First-principles data

With r2SCAN, we obtain for BaCu2As2 (I4/mmm) an energy width ΔE of the transparent range above the lowest plasmon resonance of 0.00 eV, a bandwidth of hyperbolic dispersion of 0.29 eV, a chroma C* of 4, a CIE L* of 63, an a* (CIE 1976 L*a*b*) of 1 and a CIELAB b* of 4.

With r2SCAN+rVV10, we obtain for hexagonal OsB an energy width ΔE of the transparent range above the lowest plasmon resonance of 0.00 eV, a bandwidth of hyperbolic dispersion of 0.00 eV, a chroma C* of 8, a CIE L* of 66, an a* (CIE 1976 L*a*b*) of -2 and a CIELAB b* of -8.

Calculations on TaBa2O4 (#139) with r2SCAN yield an energy width ΔE of the transparent range above the lowest plasmon resonance of 3.04 eV, a bandwidth of hyperbolic dispersion of 0.43 eV, a chroma C* of 25, a CIE L* of 29, an a* (CIE 1976 L*a*b*) of 25 and a CIELAB b* of -3.

With r2SCAN+rVV10, we obtain for Ti2Si2N5 (#164) an energy width ΔE of the transparent range above the lowest plasmon resonance of 0.00 eV, a bandwidth of hyperbolic dispersion of 0.84 eV, a chroma C* of 18, a CIE L* of 56, an a* (CIE 1976 L*a*b*) of 10 and a CIELAB b* of 15.

With r2SCAN+rVV10, we obtain for Y6B7F6 (#12) an energy width ΔE of the transparent range above the lowest plasmon resonance of 0.00 eV, a bandwidth of hyperbolic dispersion of 1.47 eV, a chroma C* of 12, a CIE L* of 63, an a* (CIE 1976 L*a*b*) of -12 and a CIELAB b* of -4.

With r2SCAN+rVV10, we obtain for In2MgTe3 (#71) an energy width ΔE of the transparent range above the lowest plasmon resonance of 0.00 eV, a bandwidth of hyperbolic dispersion of 0.32 eV, a chroma C* of 5, a CIE L* of 69, an a* (CIE 1976 L*a*b*) of -2 and a CIELAB b* of -4.

Calculations on Hg3PClF5 (#8) with r2SCAN+rVV10 yield an energy width ΔE of the transparent range above the lowest plasmon resonance of 1.82 eV, a bandwidth of hyperbolic dispersion of 3.66 eV, a chroma C* of 3, a CIE L* of 70, an a* (CIE 1976 L*a*b*) of 3 and a CIELAB b* of 1.

Calculations on CuSrSi (#187) with r2SCAN yield an energy width ΔE of the transparent range above the lowest plasmon resonance of 0.00 eV, a bandwidth of hyperbolic dispersion of 0.63 eV, a chroma C* of 10, a CIE L* of 86, an a* (CIE 1976 L*a*b*) of -4 and a CIELAB b* of 8.

Calculations on Y3CaTe4 (#221) with r2SCAN yield an energy width ΔE of the transparent range above the lowest plasmon resonance of 0.00 eV, a bandwidth of hyperbolic dispersion of 0.00 eV, a chroma C* of 40, a CIE L* of 37, an a* (CIE 1976 L*a*b*) of 35 and a CIELAB b* of -19.

With r2SCAN+rVV10, we obtain for YBF (R-3m) an energy width ΔE of the transparent range above the lowest plasmon resonance of 0.26 eV, a bandwidth of hyperbolic dispersion of 0.14 eV, a chroma C* of 7, a CIE L* of 61, an a* (CIE 1976 L*a*b*) of -2 and a CIELAB b* of -7.

Calculations on ZrHfN2 (#166) with r2SCAN yield an energy width ΔE of the transparent range above the lowest plasmon resonance of 0.00 eV, a bandwidth of hyperbolic dispersion of 0.00 eV, a chroma C* of 8, a CIE L* of 96, an a* (CIE 1976 L*a*b*) of -2 and a CIELAB b* of 8.

With r2SCAN, we obtain for Li2MgSb (F-43m) an energy width ΔE of the transparent range above the lowest plasmon resonance of 0.00 eV, a bandwidth of hyperbolic dispersion of 0.00 eV, a chroma C* of 36, a CIE L* of 62, an a* (CIE 1976 L*a*b*) of 36 and a CIELAB b* of -6.